DFT results

DFT-r2SCAN run on Fe6Al2C [Fm-3m] finished: total magnetic moment per atom = 0.00 Bohr magnetons per atom
r2SCAN+rVV10 run on CuBe2P2N5 [Cmc21] finished: total magnetic moment per atom = 0.00 Bohr magnetons per atom
DFT-r2SCAN run on Mg11Zn4TiS16 [I4/mmm] (remark: the magnetic order is undecided) finished: total magnetic moment per atom = 0.05 Bohr magnetons per atom
HSE06+D3 run on Mn16O48ICl15 [Pm] finished: total magnetic moment per atom = 0.00 Bohr magnetons per atom